| Crystal | Case | Method | Remark | Result |
|---|---|---|---|---|
| free pair of neutral calcium and palladium atoms | lowest electronic state found, positive if the Pd end is positive | scalar-relativistic r2SCAN | - | electric dipole moment at an internuclear distance of 0.25 Å 0.97 D; electric dipole moment at an internuclear distance of 0.3 Å -0.01 D; electric dipole moment at an internuclear distance of 0.35 Å -1.56 D; electric dipole moment at an internuclear distance of 0.4 Å -3.69 D; electric dipole moment at an internuclear distance of 0.45 Å -4.65 D; electric dipole moment at an internuclear distance of 0.5 Å -3.39 D |
| gaseous PtH(CH3)2Cl(CO) | - | ωB97X-D3(BJ) | a species has a lower, rearranged form | permanent dipole moment 4.58 D |
| gaseous ICN | name: cyanogen iodide | ωB97M-V without VV10//ωB97X-D3(BJ) | - | total dipole moment 3.74 D |
| gaseous TaF(OH)4 | - | PBE0-D3(BJ) | - | total dipole moment 0.08 D; HOMO level -9.38 eV; calculated HOMO/LUMO gap, ΔE_H-L 8.40 eV; zero-point vibrational correction 145.3 kJ mol⁻¹; S°(298 K) 389 J/(mol K); calculated harmonic wavenumber of the strongest IR absorption band 634 cm⁻¹ |
| gaseous PbH3 | - | PBE0-D3(BJ) | - | total dipole moment 0.50 D; HOMO level -6.15 eV; calculated HOMO/LUMO gap, ΔE_H-L 2.78 eV; zero-point vibrational correction 42.6 kJ mol⁻¹; S°(298 K) 249 J/(mol K); calculated harmonic wavenumber of the strongest IR absorption band 1778 cm⁻¹ |
| free pair of neutral beryllium and platinum atoms | lowest electronic state found, positive if the Pt end is positive | scalar-relativistic r2SCAN | - | electric dipole moment at an internuclear distance of 0.45 Å -2.73 D; electric dipole moment at an internuclear distance of 0.5 Å -2.61 D; electric dipole moment at an internuclear distance of 0.6 Å -2.53 D; electric dipole moment at an internuclear distance of 0.7 Å -2.90 D; electric dipole moment at an internuclear distance of 0.8 Å -3.90 D; electric dipole moment at an internuclear distance of 0.9 Å -5.08 D |
| gaseous PCl2(NEt2) | name: dichloro(diethylamino)phosphine | ωB97M-V without VV10//ωB97X-D3(BJ) | - | total dipole moment 3.44 D |
| gaseous NbMe5 | name: pentamethylniobium | ωB97M-V without VV10//ωB97X-D3(BJ) | - | total dipole moment 1.23 D |
| gaseous AgCp | - | PBE0-D3(BJ) | - | total dipole moment 3.79 D; HOMO level -5.67 eV; calculated HOMO/LUMO gap, ΔE_H-L 3.11 eV; zero-point vibrational correction 215.2 kJ mol⁻¹; S°(298 K) 333 J/(mol K); calculated harmonic wavenumber of the strongest IR absorption band 747 cm⁻¹ |
| gaseous NbH(SiH3)Cp(CO)3 | - | ωB97X-D3(BJ) | - | permanent dipole moment 4.28 D |
| gaseous TiCl3(StBu) | - | PBE0-D3(BJ) | - | total dipole moment 3.33 D; HOMO level -7.69 eV; calculated HOMO/LUMO gap, ΔE_H-L 4.36 eV; zero-point vibrational correction 336.6 kJ mol⁻¹; S°(298 K) 486 J/(mol K); calculated harmonic wavenumber of the strongest IR absorption band 488 cm⁻¹ |
| gaseous [LiF]2 | - | PBE0-D3(BJ) | - | total dipole moment 0.00 D; HOMO level -8.91 eV; calculated HOMO/LUMO gap, ΔE_H-L 8.46 eV; zero-point vibrational correction 18.8 kJ mol⁻¹; S°(298 K) 261 J/(mol K); calculated harmonic wavenumber of the strongest IR absorption band 674 cm⁻¹ |
| gaseous COI2 | name: diiodooxocarbon | ωB97M-V without VV10//ωB97X-D3(BJ) | - | total dipole moment 1.37 D |
| gaseous PMe2(NEt2) | - | PBE0-D3(BJ) | - | total dipole moment 1.39 D; HOMO level -6.15 eV; calculated HOMO/LUMO gap, ΔE_H-L 5.94 eV; zero-point vibrational correction 564.3 kJ mol⁻¹; S°(298 K) 438 J/(mol K); calculated harmonic wavenumber of the strongest IR absorption band 3122 cm⁻¹ |
| gaseous RuI2(CO) | name: carbonyldiiodoruthenium | ωB97M-V without VV10//ωB97X-D3(BJ) | - | total dipole moment 0.19 D |
| free pair of neutral nitrogen and sulfur atoms | lowest electronic state found, positive if the S end is positive | scalar-relativistic r2SCAN | - | electric dipole moment at an internuclear distance of 0.35 Å -4.14 D; electric dipole moment at an internuclear distance of 0.4 Å -4.09 D; electric dipole moment at an internuclear distance of 0.45 Å -4.03 D; electric dipole moment at an internuclear distance of 0.5 Å -3.98 D; electric dipole moment at an internuclear distance of 0.6 Å -3.90 D; electric dipole moment at an internuclear distance of 0.7 Å -1.96 D |
| gaseous Ta(NEtMe)2 | name: bis(ethylmethylamido)tantalum | ωB97M-V without VV10//ωB97X-D3(BJ) | - | total dipole moment 0.69 D |
| free pair of neutral calcium and barium atoms | lowest electronic state found, positive if the Ba end is positive | scalar-relativistic r2SCAN | the basis may hold a barely bound electron too tightly | electric dipole moment at an internuclear distance of 0.6 Å -4.31 D |
| gaseous SeO2Cl2 | name: dichlorodioxoselenium | ωB97M-V without VV10//ωB97X-D3(BJ) | - | total dipole moment 2.31 D |
| gaseous W(OH)F4I | - | ωB97X-D3(BJ) | - | permanent dipole moment 3.46 D |
| free pair of neutral chlorine and calcium atoms | lowest electronic state found, positive if the Ca end is positive | scalar-relativistic r2SCAN | - | electric dipole moment at an internuclear distance of 0.45 Å 5.09 D; electric dipole moment at an internuclear distance of 0.5 Å 4.00 D; electric dipole moment at an internuclear distance of 0.6 Å 1.94 D; electric dipole moment at an internuclear distance of 0.7 Å 1.18 D; electric dipole moment at an internuclear distance of 0.8 Å 0.97 D; electric dipole moment at an internuclear distance of 0.9 Å 0.98 D |
| gaseous Zn(CH2tBu)Cl | name: chloro(neopentyl)zinc | ωB97M-V without VV10//ωB97X-D3(BJ) | - | total dipole moment 2.99 D |
| free pair of neutral bromine and strontium atoms | lowest electronic state found, positive if the Sr end is positive | scalar-relativistic r2SCAN | - | electric dipole moment at an internuclear distance of 0.7 Å 1.44 D; electric dipole moment at an internuclear distance of 0.8 Å 1.49 D; electric dipole moment at an internuclear distance of 0.9 Å 1.44 D; electric dipole moment at an internuclear distance of 1 Å -0.09 D; electric dipole moment at an internuclear distance of 1.1 Å 0.25 D; electric dipole moment at an internuclear distance of 1.2 Å 0.46 D |
| gaseous W(nPr)Cl5 | - | PBE0-D3(BJ) | - | total dipole moment 4.40 D; HOMO level -7.68 eV; calculated HOMO/LUMO gap, ΔE_H-L 3.27 eV; zero-point vibrational correction 264.7 kJ mol⁻¹; S°(298 K) 489 J/(mol K); calculated harmonic wavenumber of the strongest IR absorption band 378 cm⁻¹ |
| gaseous InC4H12NO, the monomer of In2(C2H6NO)2(Me)4 (C2H6NO has SMILES CN(C)[O-]) | from the crystal with space group P21/c, 2 formula units per primitive cell, hypothetical packing copied from the Ga analogue | rev-vdW-DF2 | - | total dipole moment 2.30 D; lowest harmonic frequency ω_min 35 cm⁻¹ |
| free pair of neutral manganese and cesium atoms | lowest electronic state found, positive if the Cs end is positive | scalar-relativistic r2SCAN | - | electric dipole moment at an internuclear distance of 1.3 Å -0.35 D; electric dipole moment at an internuclear distance of 1.4 Å -0.23 D; electric dipole moment at an internuclear distance of 1.5 Å -0.20 D; electric dipole moment at an internuclear distance of 1.6 Å 0.15 D; electric dipole moment at an internuclear distance of 1.8 Å 2.41 D; electric dipole moment at an internuclear distance of 2 Å 5.59 D |
| an isolated pair of neutral Co and Pb atoms | lowest electronic state found, positive if the Pb end is positive | scalar-relativistic r2SCAN | - | electric dipole moment at an internuclear distance of 0.35 Å -2.62 D; electric dipole moment at an internuclear distance of 0.4 Å -2.83 D; electric dipole moment at an internuclear distance of 0.45 Å -0.41 D; electric dipole moment at an internuclear distance of 0.5 Å -0.31 D; electric dipole moment at an internuclear distance of 0.6 Å 0.71 D; electric dipole moment at an internuclear distance of 0.7 Å 1.75 D |
| gaseous LuMe3 | - | PBE0-D3(BJ) | - | total dipole moment 3.94 D; HOMO level -6.43 eV; calculated HOMO/LUMO gap, ΔE_H-L 4.64 eV; zero-point vibrational correction 260.8 kJ mol⁻¹; S°(298 K) 406 J/(mol K); calculated harmonic wavenumber of the strongest IR absorption band 427 cm⁻¹ |
| gaseous YCl2(NiPr2) | - | PBE0-D3(BJ) | - | total dipole moment 4.22 D; HOMO level -6.31 eV; calculated HOMO/LUMO gap, ΔE_H-L 4.93 eV; zero-point vibrational correction 511.8 kJ mol⁻¹; S°(298 K) 517 J/(mol K); calculated harmonic wavenumber of the strongest IR absorption band 2966 cm⁻¹ |
| gaseous CF3CH2OCF2CHF2 | name: 1,1,2,2-tetrafluoroethyl 2,2,2-trifluoroethyl ether | ωB97M-V without VV10//ωB97X-D3(BJ) | - | total dipole moment 0.95 D; average static electronic dipole polarizability 9.19 Å^3 |
| gaseous GaEt3 | - | PBE0-D3(BJ) | - | total dipole moment 0.02 D; HOMO level -6.82 eV; calculated HOMO/LUMO gap, ΔE_H-L 6.27 eV; zero-point vibrational correction 507.6 kJ mol⁻¹; S°(298 K) 442 J/(mol K); calculated harmonic wavenumber of the strongest IR absorption band 3028 cm⁻¹ |
| gaseous Zr(vinyl)Cl3 | - | PBE0-D3(BJ) | - | total dipole moment 3.13 D; HOMO level -8.53 eV; calculated HOMO/LUMO gap, ΔE_H-L 6.23 eV; zero-point vibrational correction 116.4 kJ mol⁻¹; S°(298 K) 410 J/(mol K); calculated harmonic wavenumber of the strongest IR absorption band 421 cm⁻¹ |